First-principles data

Task: estimate the PBEsol on HSE06 geometries result for Mg_{Al} in sapphire (aluminium oxide) (charge 0, spin 1/2, about C1 symmetry, nucleus: Mg with 6 O at 1.90 to 2.34 Å, part of the defect, 2.34 Å from the atom with the most spin).
Answer: magnesium-25 quadrupole coupling constant eQV_zz/h 7.30 MHz and Voronoi atomic spin population ρ 0.003 electrons

Q: What does r²SCAN give for the H_{i}–N_{i} center in monoclinic hafnium dioxide (q = 0)?
A: The Bader charge of one O atom 1.7 Å from the defect center is -0.88 e, the q_Bader(O) for one atom 2.3 Å from the defect center (lower of 2 distinct values at this distance) is -1.37 e, the partial charge q from Bader analysis of one O atom 2.3 Å away from the defect center, the higher in signed value of 2 types there is -1.29 e, the Bader charge of one Hf atom 2.3 Å from the defect center is 2.63 e, the Bader charge of one O atom 2.5 Å from the defect center is -1.36 e and the Bader charge of one Hf atom 2.5 Å from the defect center is 2.62 e.

Task: estimate the ωB97M-V//PBE0-D3(BJ) result for the gas-phase reaction MoF6 + NH3 → MoF5(NH2) + HF (remark: not checked against measurements; the barrier from the reactants' complex may be much higher).
Answer: enthalpy of activation, ΔH‡, at T = 298 K for a single step, with separated reactants as the zero of enthalpy 69.4 kJ mol⁻¹, Δ‡G (one step, 298 K, 1 bar, from separated reactants) 112 kJ mol⁻¹, Δ‡G (one step, 500 K, 1 bar, from separated reactants) 141 kJ mol⁻¹ and Δ‡G (one step, 700 K, 1 bar, from separated reactants) 170 kJ mol⁻¹

Task: estimate the transition-state theory on r2SCAN+rVV10 result for the reaction O-H* + Ti(OiPr)4 → O-Ti(OiPr)3* + iPrOH (first ligand exchange) on hydroxylated anatase TiO2(001), with 4.7 terminal OH per nm² (1.28 nm² cell) (remark: this method missed its lab check on barriers; a barrierless path may exist; a lower path may exist; the products lie above the transition state).
Answer: log10 k (s⁻¹) for barrier crossing from the adsorbed state, 100 °C 11.2, log10 k (s⁻¹) for barrier crossing from the adsorbed state, 200 °C 11.5, log10 k (s⁻¹) for barrier crossing from the adsorbed state, 300 °C 11.7 and log10 k (s⁻¹) for barrier crossing from the adsorbed state, 400 °C 11.8

Task: estimate the r²SCAN result for Si segregated to the coincidence interface between Mo(110) and TiN(001) (solute coverage 1 atom per 0.84 nm², 12:10 coincidence cell, 26.2° rotation, TiN strained -1.9% and -4.1%) (remark: not checked against measurements; an idealized interface, with no sites tried inside the TiN; the fracture surfaces are metastable).
Answer: free-surface segregation energy of a solute from a substitutional site in bulk Mo to the Mo fracture surface (negative if bound) -2.50 eV

Q: What does ωB97M-V/SMD//B3LYP-D4 give for the aqueous cleavage of the Si-Si bond of Si(OH)-Si across the dimer of a nine-atom cage cut from Si(100) and capped with H (a cluster model of silicon) by F⁻ (3 additional explicit water molecules, 1 M etchant, associative mechanism) (remark: this method missed its lab check)?
A: The gas-phase electronic term ΔE‡_gas of the Gibbs energy of activation at 25 °C is -30.2 kJ mol⁻¹, the implicit solvation contribution to the free energy barrier at 25 °C is 38.8 kJ mol⁻¹, the ZPE contribution to ΔG‡ at 25 °C is 6.8 kJ mol⁻¹, the thermal enthalpy term ΔH‡_therm of the Gibbs energy of activation at 25 °C is -1.4 kJ mol⁻¹ and the activation entropy term −TΔS‡ at 25 °C is 58.9 kJ mol⁻¹.

Q: What does HSE give for an As DB with three Ga back bonds near the HfO2/(110) GaAs interface (1.2 Å into the GaAs from interface 2, the lower (110) face of GaAs against HfO2, total charge 0, reaction: As• + H2 → As-H + H) (remark: one path at one site in one model; the dangling bond's spin starts on another atom; the released atom ends up bonded, not free; not checked against measurements)?
A: The forward activation energy is 0.77 eV, the E_TS − E_FS is 0.88 eV and the reaction energy is -0.11 eV.

Task: estimate the r²SCAN result for Cl_{i} in TiAl3 (titanium trialuminide) (I4/mmm) (in 1 bar HCl + 1 bar H2, provided no compound precipitates) (remark: not checked against measurements).
Answer: log₁₀ c_eq (dissolved Cl atoms per host atom, T = 100 °C) -68.4, log₁₀ c_eq (dissolved Cl atoms per host atom, T = 400 °C) -40.3 and log₁₀ c_eq (dissolved Cl atoms per host atom, T = 800 °C) -27.1

Q: What does r2SCAN ΔSCF on r2SCAN+rVV10 geometries give for a C atom (bonded to 2 H and 2 C; one of 2 alike) of intact adsorbed tricarbonyl(1,3-cyclohexadiene)ruthenium on bare (111)-oriented copper surface (adsorption density 1.14 nm⁻²) (remark: not checked against measurements; at best metastable, as a reacted form is lower; the hole is probably overscreened in this small cell; a charge-transfer final state, so the main line may lie higher)?
A: The core-level C 1s binding-energy shift (relative to C bonded to 2 H and 2 C in gaseous Ru(chd)(CO)3, after adding the adsorbate-free surface's work function) is -0.44 eV and the final-state (screening) part of the C 1s shift (relative to C bonded to 2 H and 2 C in gaseous Ru(chd)(CO)3, after adding the adsorbate-free surface's work function) is -1.49 eV.

Q: What does B3LYP-D4/C-PCM give for the intermediate in the aqueous cleavage of the Si-Si bond of Si(SiH3)(SnH3)(OH)-SiH3 (a cluster model of SiGeSn) by HF (3 further explicit waters, etchant at 1 mol/L, associative path; at this point: adduct)?
A: The interatomic distance r(Si-Si) for the bond to the departing group is 2.340 angstrom, the length of the new Si-F bond is 1.720 angstrom and the angle θ between the newly formed bond and the bond to the leaving group (LG) is 100 degrees.

Task: estimate the r2SCAN-D4//ωB97X-D3(BJ) result for the gas-phase dissociative electron attachment e⁻ + CH3C≡CH → CH2C≡CH⁻ + H (parent molecule: propyne) (remark: not checked against measurements).
Answer: 0 K thermochemical limit for the reaction 2.75 eV

Task: estimate the r2SCAN+rVV10//rev-vdW-DF2 result for CO2* → CO* + O* on Ru(0001) precovered with 5.9 × 10¹⁴ CO cm⁻² (surface cell area 1.02 nm²) (remark: the same calculation in rev-vdW-DF2 missed its lab check on clean surfaces' barriers).
Answer: activation energy from the adsorbed reactant 0.42 eV, reverse reaction barrier with respect to separately adsorbed products 1.65 eV and transition-state energy relative to that on the clean surface, both referenced to the gas phase 0.15 eV

Task: estimate the r²SCAN result for an O atom (bonded to 2 In, 1 Ga and 1 Zn; 2.81 Å from the defect) at interstitial H (charge -1; as a hydroxyl; nearest metals Zn at 2.3 Å, Zn at 2.4 Å, Ga at 2.7 Å, Zn at 2.7 Å and Ga at 2.7 Å) in In-Ga-Zn oxide (amorphous, 2:2:1 metal atomic ratio) (remark: not checked against measurements; a learned potential made the glass; the structure isn't a minimum in HSE06; metals trap two of the electrons, and in HSE06 such forms are almost never as stable as charge +1; without the cell's charged background, about 0.2 eV higher per unit of positive charge; with the core hole its sign may differ).
Answer: initial-state O 1s core-level binding energy shift relative to the O average in the defect-free film 0.16 eV and initial-state oxygen 1s core-electron binding energy minus that of the same atom without the defect 0.02 eV

Task: estimate the r2SCAN-D4//ωB97X-D3(BJ) result for the gas-phase dissociative ionization e⁻ + Si(NMe2)3(OEt) → Si(NMe2)2(OEt) + NMe2⁺ + 2 e⁻ (remark: not checked against measurements; a ground state's spin is unsure; the ion is taken intact, though it has a lower isomer).
Answer: 0 K thermochemical limit for the reaction 12.49 eV

Q: What does scalar-relativistic MP2 give for a free pair of neutral boron and thallium atoms (lowest potential curve found, separated-atom asymptote set to zero) (remark: not checked against measurements; lacks spin-orbit coupling, which matters here)?
A: The pair potential V(r) at r = 0.8 Å is 137.8 eV, the pair potential V(r) at r = 0.9 Å is 85.05 eV, the pair potential V(r) at r = 1 Å is 53.74 eV, the pair potential V(r) at r = 1.1 Å is 34.40 eV, the pair potential V(r) at r = 1.2 Å is 22.02 eV and the pair potential V(r) at r = 1.3 Å is 13.94 eV.

Q: What does HSE give for Y on Si's site in beta-Si3N4 (P63/m) (charge 0, spin 1/2, about Cs symmetry, nucleus: Si with 4 N at 1.73 to 1.75 Å, 3.32 Å from the atom with the most spin, mean of 4 alike) (remark: the isotropic part lacks core polarization)?
A: The isotropic hyperfine interaction with the ²⁹Si nucleus is 4.25 MHz and the ²⁹Si dipolar hyperfine coupling T (A∥ = a_iso + 2T) is -0.51 MHz.

Task: estimate the rev-vdW-DF2//r2SCAN+rVV10 result for the reconstructed clean β-Ga2O3(010) surface after adsorption of 14.6 H/nm² (1.37 nm² surface cell) (remark: a rebuilt layer, which a real surface needn't reach).
Answer: vacuum potential energy step change from the unmodified surface, relative to the deep-slab potential -1.90 eV

Q: What does detailed balance with unit sticking on rev-vdW-DF2 give for SiCl4 adsorbed on Si-terminated IrSi(011) (axes b < a < c) (remark: this method missed its lab check on binding energies)?
A: The base-10 logarithm of the desorption rate constant in s⁻¹ at 200 °C is 11.6, the base-10 logarithm of the desorption rate constant in s⁻¹ at 300 °C is 12.3 and the base-10 logarithm of the desorption rate constant in s⁻¹ at 400 °C is 12.6.

Q: What does B2GP-PLYP-D3(BJ)//ωB97X-D3(BJ) give for the gas-phase dissociative electron attachment e⁻ + B(OMe)3 → B(OMe)2⁻ + OCH3 (remark: not checked against measurements)?
A: The 0 K thermochemical limit for the reaction is 5.38 eV.

Q: What does r2SCAN+rVV10 give for one triplet O2 molecule in organosilicate glass (SiCOH) with CH2 as a quarter of its bridges (modelled as Si32C16O48H32) (at one cell's bottleneck, centred 1.78 Å from the nearest atom of the undisturbed glass, closest contact O to H 2.22 Å, at the transition state) (remark: the glass is a bond-switching model; the search can miss sites where the gas takes an electron or reacts)?
A: The q_Bader(molecule) is -0.02 e, the fraction of the gas-phase spin moment remaining localized on the molecule is 0.99, the molecular bond length d is 1.224 angstrom, the largest shift in position of a host atom is 0.58 angstrom and the strain energy stored in the glass is 0.11 eV.

Q: What does DFT-LDA give for anatase TiO2 with 2 B for Ti and 1 O vacancy in 8 formula units (lowest arrangement found, stress-free, space group P1, the ideal anatase cell's axes a ≤ b) (remark: the same calculation in PBEsol on the r2SCAN+rVV10 structure missed its lab check; the anatase cell is probably only metastable)?
A: The optical relative permittivity parallel to a is 5.70, the b-axis optical permittivity is 5.60 and the high-frequency relative permittivity parallel to the c axis is 4.59.

Task: estimate the r2SCAN+rVV10 with PBEsol's Born charges and ε∞ result for Al-substituted rutile TiO2 (8-f.u. supercell, 2 Al_Ti, 1 oxygen vacancy) (lowest arrangement found, (101) film at 0% biaxial strain, space group Cm, the ideal rutile cell's axes, single domain at 0 K and fixed strain) (remark: this method missed its lab check; undoped rutile TiO2 comes out much too soft).
Answer: ⟨ε_s⟩ 42.0, static ε_r perpendicular to the film surface 58.8, static ε_r (E ∥ a) 29.4, static dielectric constant along b 29.4 and c-axis static dielectric constant 67.2

Q: What does ωB97X-D3(BJ) give for the pre-reaction complex of the gas-phase silylation Al(CH3)2Cl + SiH2Cl2 → Al(SiHCl2)(CH3)2 + HCl (singlet spin state)?
A: The H-Cl bond distance (bond that forms during the reaction) is 3.03 angstrom and the H-Cl Mayer bond order (bond formed by the reaction) is 0.00.

Task: estimate the r²SCAN result for polar orthorhombic (Pca21) ZrO2 with Cd on 6.25% of the cation sites and compensating vacancies on 3.12% of the O sites (stress-free, one Zr30Cd2O62 SQS, monodomain, 1 = long axis, 3 = polarization direction with fluorite as the nonpolar reference) (remark: not checked against measurements).
Answer: e33 piezoelectric coefficient -1.05 C/m², e31 piezoelectric coefficient -1.35 C/m², e32 piezoelectric coefficient -1.67 C/m², e15 piezoelectric coefficient -0.18 C/m² and e24 piezoelectric coefficient 0.60 C/m²

Task: estimate the PBEsol ΔSCF on HSE06 geometries result for a Si atom (bonded to 2 O at 1.61 to 1.65 Å and 2 N at 1.72 to 1.76 Å; 0.4 Å into the amorphous SiO2 from the interface) in a stack of SiO2/Si3N4 (model 2) (remark: atoms' shifts narrowly missed their lab check; one small model of the interface; the frozen core made Si's shifts 12% too large in test molecules; includes this model's interface dipole).
Answer: ΔBE(Si 2p) vs. the amorphous Si3N4 interior mean 0.97 eV, Si 2p binding-energy shift in the initial-state approximation, referenced to the mean line inside the amorphous Si3N4 layer 0.51 eV and final-state term of ΔE_B(Si 2p) relative to the mean line inside the a-Si3N4 0.46 eV

Q: What does PBE0-D3(BJ)//ωB97X-D3(BJ) give for the gas-phase dissociative electron attachment e⁻ + Ir(CO)(N2) → Ir(N2)⁻ + CO (remark: not checked against measurements; a ground state's spin is unsure)?
A: The 0 K thermochemical limit for the reaction is 1.83 eV.

Q: What does transition-state theory on RPBE//r2SCAN+rVV10 give for the reaction H2 → H* + H* (dissociative adsorption) on bare surface of amorphous InGaZnO4 (1.16 nm² supercell) (remark: r2SCAN+rVV10 missed its lab check on barriers; one patch of a glass that a learned potential made)?
A: The log10(r/s⁻¹) per free site from the gas at 1 Torr and 100 °C is -0.2, the log10(r/s⁻¹) per free site from the gas at 1 Torr and 200 °C is 0.6, the log10(r/s⁻¹) per free site from the gas at 1 Torr and 300 °C is 1.1 and the log10(r/s⁻¹) per free site from the gas at 1 Torr and 400 °C is 1.5.

Q: What does r2SCAN+rVV10 give for an unsupported 5-cation-layer Hf0.5Zr0.5O2 (111) slab cleaved from the monoclinic P21/c phase (ordering: alternating Hf/Zr planes, surface substitution: O → NH, 4 per face per cell, cell area: 49 Å²) (remark: not checked against measurements; sensitive to the arrangement of H)?
A: The average metal–oxygen bond distance for O bonded to 2 cations on the side with the lower vacuum level is 2.00 angstrom, the average Bader charge of 2-fold cation-coordinated oxygen at the lower-vacuum-level surface is -1.29 e, the average metal–oxygen bond distance for O bonded to 3 cations on the side with the lower vacuum level is 2.12 angstrom, the average Bader charge of 3-fold cation-coordinated oxygen at the lower-vacuum-level surface is -1.33 e, the average metal–oxygen bond distance for O bonded to 4 cations on the side with the lower vacuum level is 2.22 angstrom and the average Bader charge of 4-fold cation-coordinated oxygen at the lower-vacuum-level surface is -1.34 e.

Task: estimate the DD-PBE0 on HSE06 geometries result for Zr_{i} in m-zirconium oxide (charge +3, spin 1/2, about C1 symmetry, nucleus: Zr with 7 O at 2.01 to 2.26 Å, 2.96 Å from the atom with the most spin) (remark: not checked against measurements).
Answer: ⁹¹Zr nuclear quadrupole coupling constant (NQCC) -32.6 MHz

Q: What does B3LYP-D4/C-PCM give for the aqueous cleavage of the Si-N bond of Si(OH)3-N(SiH3)2 (a cluster model of silicon nitride) by NH3 (3 further explicit waters, etchant at 1 mol/L, associative path) (remark: this method missed its lab check; ωB97M-V's Si-N barriers are far below those from measured etch rates)?
A: The Gibbs free energy rise ΔG (25 °C, between the two barrier-defining points of ωB97M-V) is 107.1 kJ mol⁻¹.

Q: What does ωB97M-V//PBE0-D3(BJ) give for the gas-phase reaction BCl2(NMe2) → BCl(NMe2) + Cl (remark: not checked against measurements)?
A: The enthalpy of bond dissociation at 298 K is 510.6 kJ mol⁻¹, the ΔG (298 K, 1 bar) is 467 kJ mol⁻¹, the ΔG (500 K, 1 bar) is 437 kJ mol⁻¹ and the ΔG (700 K, 1 bar) is 407 kJ mol⁻¹.

Task: estimate the RPBE//rev-vdW-DF2 result for AlH3 on the Al-terminated (100) surface of RuAl (remark: the same calculation in rev-vdW-DF2 missed its lab check).
Answer: E_ad (negative = bound) -2.03 eV and formation energy using bulk aluminum and the gas-phase H2 molecule as references -0.73 eV